the gas-phase dissociation BMe2(hfac)⁺ → BMe2⁺ + hfac (hfac: hexafluoroacetylacetonato) was studied in ωB97M-V//ωB97X-D3(BJ) (remark: not checked against measurements), where its dissociation energy at 0 K equals 2.48 eV.
Within PBE0-D3(BJ)//ωB97X-D3(BJ), the gas-phase ion-pair formation e⁻ + Sc(iPr)Cl2 → Sc(iPr)Cl⁺ + Cl⁻ + e⁻ (remark: not checked against measurements) is found to have a thermodynamic threshold energy at 0 K of 7.57 eV.
the polar Pca2₁ phase of ZrO2 with 3.12 cat.% Zn and 3.12 cat.% Mo (fully relaxed, one Zr30ZnMoO64 SQS, uniform shift-across (SA) switching path through Pbcm, O passing through the cation planes) was studied in DFT (LDA) (remark: not checked against measurements), where its barrier height for polarization switching equals 124.3 meV per formula unit, its energy difference between the reversed and initial states at fixed dopant positions equals -0.7 meV per formula unit and its Psp (half the switching charge along c) equals 67.3 μC/cm2.
An ordered monolayer of the silanetriol C12H28O3Si (O-H* + R-Si(OH)3 → O-Si(OH)2R* + H2O, R = dodecyl) on hydroxyl-terminated monoclinic HfO2(-111) (2.3 terminal + 2.3 bridging OH per nm²) (2-molecule cell, 4.58 molecules/nm²) was studied in optB88-vdW on rev-vdW-DF2 geometries (remark: not checked against measurements; the silanes aren't cross-linked), where its grafting energy per molecule from the vapour onto the ungrafted surface (favourable when negative) equals -2.37 eV.
Within r2SCAN-D4//ωB97X-D3(BJ), the entrance-channel complex of the gas-phase WCl5 + PH3 → W(PH2)Cl4 + HCl protolysis (spin doublet) (remark: not checked against measurements; strong spin-orbit coupling is left out) is found to have a 298 K enthalpy referenced to the isolated reactants of -70.1 kJ mol⁻¹.
Within PBEsol on r2SCAN geometries, La dissolved interstitially in a-SiCN:H with 21% H (ensemble mean over amorphous models, lowest-energy site in each) (remark: not checked against measurements; the glass is a bond-switching model; the guest binds to a flaw of the glass in some cells; inside a band) is found to have a (+/3+) CTL above the VBM of -0.20 eV.
Within r2SCAN on HSE06 geometries, substitutional vanadium on the Hf site in hafnon (HfSiO4) (charge -2, spin 3/2, about C2v symmetry, nucleus: O with 1 Si at 1.60 Å, 1 V at 2.12 Å and 1 Hf at 2.16 Å, 2.12 Å from the atom with the most spin, mean of 2 alike) is found to have an atomic spin population (Voronoi partitioning) of 0.032 electrons.
Within ωB97X-D3(BJ), the gas-phase ligand exchange MoO2I2 + Al(C2H5)3 → MoO2(C2H5)I + Al(C2H5)2I is found to have an entropy of the singlet transition state relative to the separated reactants at 298 K and 1 bar of -209.2 J/(mol K) and a ZPE contribution to ΔH‡ relative to the separated reactants on the singlet surface of 6.0 kJ mol⁻¹.